First-principles data

We ran DD-RSH-CAM on Al at the W position in 2H-WSe2 and found that its nearest-neighbor Al-Se distance (charge state 0) is 2.52 angstrom, its displacement of Al from the lattice site in charge state 0 is 0.06 angstrom, its nearest-neighbor Al-Se distance (charge state -2) is 2.49 angstrom and its displacement of Al from the lattice site in charge state -2 is 0.05 angstrom.

We ran DFT-r2SCAN on Al at the Zn position in cubic ZnSe and found that its nearest-neighbor Al-Se distance (charge state +1) is 2.40 angstrom and its displacement of Al from the lattice site in charge state +1 is 0.00 angstrom.

We ran r2SCAN+rVV10 on an Al interstitial defect in wurtzite CdSe (remark: the guest may have taken a host atom's site; this charge state isn't settled) and found that its nearest-neighbor Al-Se distance (charge state +3) is 2.39 angstrom and its nearest-neighbor Al-Se distance (charge state +1) is 2.41 angstrom.